{"compound": "polar orthorhombic hafnium oxide", "space_group": "Pca2_1", "system": "Zr(Hf)-Si(Hf), charge +1, spin 1/2, about C1 symmetry, nucleus: Hf with 7 O at 2.05 to 2.32 Å, 3.54 Å from the atom with the most spin", "method": "HSE06", "remark": "the electron may be partly the host's own; the isotropic part lacks core polarization", "isotropic ¹⁷⁷Hf hyperfine coupling a [MHz]": -5.14, "axial ¹⁷⁷Hf hyperfine coupling b (A∥ = a + 2b) [MHz]": 0.17}
{"compound": "heavily doped AlAs (F-43m) with 3.12% substitution of Al by Be ([Be] = 6.8×10²⁰ cm⁻³)", "system": "neutral dopants arranged periodically, fixed undoped r2SCAN cell, without spin-orbit interaction", "method": "TASK on r2SCAN geometries", "remark": "not checked against measurements", "dopant scattering potential for holes (rms matrix element times cell volume, between states 0.55 Å⁻¹ apart and 0.17 eV from the band edge) [eV Å³]": 33}
{"compound": "clean (001) face of ZrO2 in the monoclinic phase", "system": "surface Zr atom (bonded to 6 O, and to Cl of the adsorbate; 1.1 Å below the adsorbate-free surface's top heavy atom) beside reacted SiMe3Cl (split into C3H9Si (on O) and Cl (on Zr)), adsorption density 0.93 nm⁻²", "method": "PBEsol ΔSCF on r2SCAN+rVV10 geometries", "remark": "its lab check passed, but had no case like this; the surface is metastable, as it has a lower form; its calibration, in a metal, may not carry over; other products may be lower; less sure for a transition metal in a compound", "core-level Zr 3d5/2 binding energy (from the vacuum level of the adsorbate-free surface, calibrated to one measured line) [eV]": 186.78}
{"compound": "interstitial H in amorphous In2O3 (in cells of 150 atoms)", "method": "HISS", "remark": "a learned potential made the glass; leaves out levels buried in the valence band", "standard deviation over sites of the filled Kohn-Sham level of H (charge -1) [eV]": 0.21}
{"compound": "rhombohedral InGaZnO4 (R3m) with V substituting for 11.1% of the In (1.4×10²¹ dopants per cm³)", "system": "crystalline, Ga and Zn in distinct layers, ordered neutral dopants, lattice constants fixed at pristine r2SCAN values, dopant site symmetry m, SOC neglected", "method": "r2SCAN", "remark": "not checked against measurements; another form is close in energy, and other methods may prefer it; the relaxation didn't fully converge", "band velocity relative to the undoped band's (corrected for the array's band folding, conduction band, at the level that one electron per dopant would reach)": 0.95, "spectral weight kept by the unfolded band (conduction band, at the level that one electron per dopant would reach) [%]": 93, "share of the band on V (conduction band, at the level that one electron per dopant would reach) [%]": 4.0, "share of the band on the replaced atom before doping (conduction band, at the level that one electron per dopant would reach) [%]": 3.0}
{"compound": "rutile SnO2", "space_group": "P42/mnm", "system": "Cr on Sn's site, charge -1, spin 3/2, about D2h symmetry, nucleus: Cr with 6 O at 2.02 to 2.03 Å, part of the defect and with the most spin", "method": "PBEsol on HSE06 geometries", "remark": "transition-metal guests' couplings missed their lab check; not a gapped ground state in this method; the orbital term is left out, and may be large", "isotropic ⁵³Cr hyperfine coupling a [MHz]": 23.4, "axial ⁵³Cr hyperfine coupling b (A∥ = a + 2b) [MHz]": -0.93}
{"compound": "wurtzite GaN", "space_group": "P63mc", "system": "Li on Ga's site next to interstitial Li, charge 0, spin 1/2, about Cs symmetry, nucleus: N with 3 Ga at 1.94 to 1.97 Å and 1 Li at 1.96 Å, with the most spin", "method": "r2SCAN on HSE06 geometries", "remark": "in a test radical the isotropic part was over 25% off the all-electron value", "isotropic ¹⁴N hyperfine coupling a [MHz]": 41.7, "axial ¹⁴N hyperfine coupling b (A∥ = a + 2b) [MHz]": 30.2}
{"compound": "a shorted capacitor of polar (Pca21) ZrO2 (001) between Pt(110) electrodes", "system": "8 cation planes thick, fcc Pt strained to fit the film, abrupt single-domain model, polarization counted from cubic fluorite, polarized from bottom to top, with one O moved from the film's outermost layer into the electrode at the top interface, one per 80 Å², neutral cell, planes counted from the interface that the polarization points away from", "method": "r2SCAN+rVV10", "remark": "not checked against measurements; the electrode is strained by up to 5.3%; an electrode reconstructed; the defect may be spread over several sites", "defect-induced band shift relative to the Fermi level in cation plane 7 [eV]": -0.06, "defect-induced band shift relative to the Fermi level in cation plane 8 [eV]": -0.09}
{"compound": "an extra Ge atom in amorphous In2O3", "system": "charge +4, mean over cells' lowest sites", "method": "r2SCAN", "remark": "this method missed its lab check; a learned potential made the glass", "distance from Ge to its nearest atom [Å]": 1.75}
{"compound": "amorphous oxide with a metal composition of In:Ga:Zn = 5:1:3", "system": "Ga atom (bonded to 4 O; to 5 O without the defect; 3.18 Å from the defect) at interstitial H (charge -1; as a hydroxyl; nearest metals Zn at 2.4 Å, Zn at 2.5 Å, In at 2.7 Å, In at 3.0 Å and Zn at 3.1 Å)", "method": "HSE06 on r2SCAN geometries", "remark": "such values missed their lab check; a learned potential made the glass; it may ionize in a larger cell; metals trap two of the electrons, and in HSE06 such forms are almost never as stable as charge +1; the sign means little, as η is near 1", "quadrupole coupling C_Q of ⁷¹Ga [MHz]": -12.2}
{"compound": "gaseous COI2", "system": "name: diiodooxocarbon", "method": "binary-encounter-Bethe (BEB) theory on G0W0 levels//ωB97X-D3(BJ)", "remark": "not checked against measurements", "total electron-impact ionization cross section at 10 eV [Å²]": 0.0232, "total electron-impact ionization cross section at 12 eV [Å²]": 1.24, "total electron-impact ionization cross section at 15 eV [Å²]": 3.49, "total electron-impact ionization cross section at 20 eV [Å²]": 6.68, "total electron-impact ionization cross section at 30 eV [Å²]": 10.7, "total electron-impact ionization cross section at 50 eV [Å²]": 13.3}
{"compound": "beta-Ga2O3", "space_group": "C2/m", "system": "Ir on Ga's site, octahedral Ga site, neutral, 1e20 defects/cm³", "method": "HSE06 (partly with r2SCAN force constants) + T-matrix and Boltzmann transport", "remark": "the same calculation in r2SCAN missed its lab check", "mean phonon-defect scattering rate from the mass change alone (1.5 THz) [ns⁻¹]": 2.0, "mean phonon-defect scattering rate from the mass change alone (2 THz) [ns⁻¹]": 12, "mean phonon-defect scattering rate from the mass change alone (3 THz) [ns⁻¹]": 96, "mean phonon-defect scattering rate from the mass change alone (4 THz) [ns⁻¹]": 55, "mean phonon-defect scattering rate from the mass change alone (6 THz) [ns⁻¹]": 28}
{"compound": "the aqueous cleavage of the Si-O bond of Si(OH)2-O in the ring Si(OH)2O(SiH2O)4 (a cluster model of SiO2) by HO2⁻ (keeping its O-O bond)", "system": "3 further explicit waters, etchant at 1 mol/L, associative path", "method": "r2SCAN-D4/SMD//B3LYP-D4", "remark": "this method missed its lab check", "Gibbs energy of the reactant complex relative to the separated reactants (25 °C) [kJ/mol]": -24.5, "Gibbs energy of the first transition state relative to the separated reactants (Si-O forms, 25 °C) [kJ/mol]": 13.7, "Gibbs energy of the intermediate relative to the separated reactants (adduct, 25 °C) [kJ/mol]": -11.2, "Gibbs energy of the second transition state relative to the separated reactants (Si-O breaks, 25 °C) [kJ/mol]": 30.5, "Gibbs energy of the product complex relative to the separated reactants (25 °C) [kJ/mol]": -8.2}
{"compound": "decomposition of surface-bound PtCl2(CO)2 to surface-bound PtCl(CO)2 and Cl on Si-terminated PtSi(011) (b < a < c) bearing an Si precoverage of 15.8 per nm²", "system": "periodic surface cell of 1.58 square nanometres", "method": "harmonic transition-state theory on rev-vdW-DF2", "remark": "this method missed its lab check on clean surfaces' barriers; the barrier may be too high, as the path starts above the reactants' lowest state; the saddle has no imaginary mode on a rigid slab; the search may have missed a lower arrangement of the layer; the saddle is mainly another motion than the bond's breaking; may be too fast, as any rise to the separated fragments isn't counted", "log10 of the reaction probability per collision from the gas (300 °C)": 0.0}
{"compound": "low-density amorphous structure of InGaZnO4 at 4.75 grams per cubic centimetre", "system": "In atom (neighbours O at 2.10, 2.12, 2.13, 2.16 and 2.18 Å; nearest metal In at 2.91 Å; 6.88 Å from the defect) at interstitial H (charge 0; as a hydroxyl; nearest metals Ga at 2.4 Å, Zn at 2.6 Å, In at 2.7 Å, Ga at 3.2 Å and Zn at 3.2 Å)", "method": "HSE06 on r2SCAN geometries", "remark": "not checked against measurements; a learned potential made the glass; it may ionize in a larger cell; this method's Ga and In couplings were 30 to 70% too small in two measured radicals; the isotropic part lacks core polarization", "isotropic ¹¹⁵In hyperfine coupling [MHz]": 84.0, "principal ¹¹⁵In hyperfine value (smallest in size) [MHz]": 83.0, "principal ¹¹⁵In hyperfine value (middle in size) [MHz]": 84.0, "principal ¹¹⁵In hyperfine value (largest in size) [MHz]": 86.0}
{"compound": "Zn2SnO4 (P4122) with H replacing 3.12% of the O atoms, i.e. 1.5×10²¹ H atoms per cm³", "system": "periodic neutral doping, mixed 3 Zn / 1 Sn neighbour shell, cell fixed at the r2SCAN lattice of the undoped host, site symmetry 1, no SOC", "method": "HSE06 on r2SCAN geometries", "remark": "this method missed its lab check; the Fermi level is uncertain", "Fermi level above the valence band edge [eV]": 4.484, "rise of the absorption edge [eV]": 1.257}
{"compound": "the reaction IrCp(CO)2* + H* → Ir(CO)2* + CpH* on Ir(211) precovered with 5.5 H per nm²", "system": "1.82 nm² cell", "method": "harmonic transition-state theory on optB88-vdW//rev-vdW-DF2", "remark": "the same calculation in rev-vdW-DF2 missed its lab check on clean surfaces' barriers; an adsorbate's ring lies on the surface, and has nearly left its metal; the barrier may be too low, as DFT didn't follow the whole path; only an estimate, as no saddle converged; may be too fast, as any rise to the separated fragments isn't counted", "log10 of the forward rate constant in s⁻¹ (200 °C, per site at unit coverages)": 3.5, "log10 of the forward rate constant in s⁻¹ (300 °C, per site at unit coverages)": 5.3, "log10 of the forward rate constant in s⁻¹ (400 °C, per site at unit coverages)": 6.6}
{"compound": "diamond cubic Si", "space_group": "Fd-3m", "system": "In on Si's site next to S on Si's site, charge 0, spin 1/2, about C3v symmetry, nucleus: S with 3 Si at 2.38 to 2.39 Å and 1 In at 2.69 Å, part of the defect, 2.38 Å from the atom with the most spin", "method": "DD-PBE0 on HSE06 geometries", "remark": "probably depends on the cell's size", "quadrupole coupling eQVzz/h of ³³S [MHz]": 15.6, "net spin on the atom (in its Voronoi cell) [electrons]": 0.045}
{"compound": "chlorine substituting for oxygen in amorphous indium gallium zinc oxide (In:Ga:Zn = 2:3:1)", "method": "DD-PBE0", "remark": "a learned potential made the glass; not checked against measurements; the sites that gave a value needn't be typical", "standard deviation over sites of the Fermi level, counted upwards from the conduction band minimum, at which the ion takes two electrons and parts into a neutral O vacancy and a distant ion (charge +1) [eV]": 0.44}
{"compound": "zinc-blende GaAs", "space_group": "F-43m", "system": "Be on Ga's site next to a vacancy of As, net spin 1 μB at charge -1 and 0 μB at charge -2", "method": "r2SCAN", "remark": "one charge is never the lowest (negative U); the pair isn't bound at some charges; this method missed its lab check", "transition level above valence band (-1/-2) [eV]": 0.86, "transition level below conduction band (-1/-2) [eV]": 0.10}
{"compound": "α-cristobalite SiO2(101) with 4.9 single Si-OH groups per nm²", "system": "reaction O-H* + VO(OiPr)3 → O-V(OH)(OiPr)3* (addition across a double bond), 1.63 nm² simulation cell", "method": "r2SCAN+rVV10", "Bader charge of the reacting H atom at the transition state [e]": 0.63, "Bader charge of the reacting V atom at the transition state [e]": 2.29}
{"compound": "Zr in place of one Si atom in the top plane of the Co/Si-terminated CoSi(100) surface", "method": "RPBE on rescaled rev-vdW-DF2 geometries", "remark": "the same calculation in rev-vdW-DF2 missed its lab check on pure metals", "segregation energy (from the like site 4.4 Å deep, negative if this site is favored) [eV]": -1.30}
{"compound": "PtAl2 (platinum dialuminide)", "space_group": "Fm-3m", "system": "CaF2-type lattice under a superposed triaxial tension of 2 GPa, sheared in the (001) plane in the [110] direction, other stresses relaxed, referenced to the hydrostatic state", "method": "r2SCAN", "remark": "past the first instability in r2SCAN", "strain enthalpy (at 35% shear strain) [meV/atom]": 266.7, "strain enthalpy (at 38.5% shear strain) [meV/atom]": 323.1, "strain enthalpy (at 42% shear strain) [meV/atom]": 385.4, "strain enthalpy (at 43.8% shear strain) [meV/atom]": 417.5, "strain enthalpy (at 45.5% shear strain) [meV/atom]": 447.0}
{"compound": "adsorbed NH3 on Rh(111) with preadsorbed O at 11.9 atoms/nm²", "system": "periodic surface cell of 1.01 square nanometres", "method": "RPBE//rev-vdW-DF2", "remark": "the same calculation in rev-vdW-DF2 missed its lab check on clean surfaces", "adsorption energy (negative if bound) [eV]": -0.85, "change in adsorption energy from the clean surface (positive if weaker) [eV]": -0.26}
{"compound": "amorphous oxide with a metal composition of In:Ga:Zn = 2:1:3", "system": "O atom (bonded to 3 In and 1 Zn; 3.15 Å from the defect) at an O vacancy holding two H (charge +2; as one H on metal and a hydroxyl; the missing O was bonded to 3 In and 1 Zn; nearest metals In at 2.0 Å, Zn at 2.3 Å, In at 2.4 Å, In at 2.8 Å and Zn at 2.8 Å)", "method": "LAK on r2SCAN geometries", "remark": "such values missed their lab check; a learned potential made the glass", "quadrupole coupling C_Q of ¹⁷O [MHz]": 2.28}
{"compound": "MgZnO2", "space_group": "Pmc21", "system": "Cr on Zn's site, an ordered alloy", "method": "DD-RSH-CAM", "remark": "this method missed its lab check", "highest stable charge [e]": 2, "lowest stable charge [e]": 0.00}
{"compound": "NiSi (nickel monosilicide)", "space_group": "Pnma", "system": "boron hopping between interstitial positions", "method": "RPBE on rescaled r2SCAN geometries", "remark": "not checked against measurements; one hop wasn't confirmed by a DFT saddle, so a barrier may be higher", "migration barrier for diffusion within the (001) plane (without zero-point energy) [eV]": 0.95, "migration barrier for diffusion within the (001) plane (with zero-point energy from r2SCAN) [eV]": 0.94}
{"compound": "MoTe2 (2H polytype, P63/mmc) containing 5.4×10²⁰ W atoms per cm³ on 4.17% of its Mo lattice sites", "system": "neutral dopants periodically arranged in the layered bulk, cell fixed to the undoped r2SCAN+rVV10 one, spin-orbit interaction omitted", "method": "r2SCAN on r2SCAN+rVV10 geometries", "remark": "not checked against measurements", "band velocity relative to the undoped band's (corrected for the array's band folding, conduction band, at the level that one electron per dopant would reach)": 1, "spectral weight kept by the unfolded band (conduction band, at the level that one electron per dopant would reach) [%]": 99, "share of the band on W (conduction band, at the level that one electron per dopant would reach) [%]": 1.7, "share of the band on the replaced atom before doping (conduction band, at the level that one electron per dopant would reach) [%]": 3.1}
{"compound": "amorphous oxide with a metal composition of In:Ga:Zn = 1:4:1", "system": "O atom (bonded to 1 In and 2 Ga at 1.82 to 2.17 Å), undefected host, quenched structure no. 3", "method": "HSE06 on r2SCAN geometries", "remark": "such values missed their lab check; a learned potential made the glass", "quadrupole coupling C_Q of ¹⁷O [MHz]": 4.53}
{"compound": "InAl7N8", "space_group": "Cm", "system": "Se on N's site, an ordered alloy, on the 2a site with 4 Al neighbours at a mean 1.94 Å", "method": "r2SCAN", "unpaired electrons (charge +1)": 0.0, "unpaired electrons (charge 0)": 1}
{"compound": "Mg6 cluster on Ta(110)", "system": "lowest-energy geometry found, no chemical reaction with the support", "method": "PBEsol", "remark": "the same calculation in r2SCAN+rVV10 missed its lab check; a larger cell may hold a lower, longer shape", "binding energy per atom against isolated adatoms (positive if bound) [eV]": 0.01, "energy to detach one atom as an isolated adatom [eV]": 0.03, "energy per atom relative to the bulk metal [eV]": -0.45, "binding energy per atom against free atoms (positive if bound) [eV]": 2.16, "energy to split into adsorbed clusters of 4 and 2 atoms [eV]": 0.13, "energy to split into adsorbed clusters of 3 and 3 atoms [eV]": 0.21}
{"compound": "PF3 on Ru/Si-terminated RuSi(110) (CsCl type) with 14.4 Si/nm² precoverage", "system": "periodic surface cell of 0.97 square nanometres", "method": "RPBE//rev-vdW-DF2", "remark": "the same calculation in rev-vdW-DF2 missed its lab check on clean surfaces; an adsorbed state may be short-lived; it binds differently on the clean surface", "change in adsorption energy from the clean surface (positive if weaker) [eV]": 1.07}